Formula  Case  Theory  Normal stress σ at a strain of 0% [GPa]  Normal stress σ at a strain of 3% [GPa]  Normal stress σ at a strain of 6% [GPa]  Normal stress σ at a strain of 9% [GPa]  Normal stress σ at a strain of 12% [GPa]  Normal stress σ at a strain of 15% [GPa]
defect-free single crystal of face-centered cubic Cu  uniaxial tensile strain perpendicular to (55-1) at 0 K, no Poisson contraction or shear, minimal cell precluding slip, positive in tension  PBEsol  0.1  6.6  11.6  15.5  18.4  20.0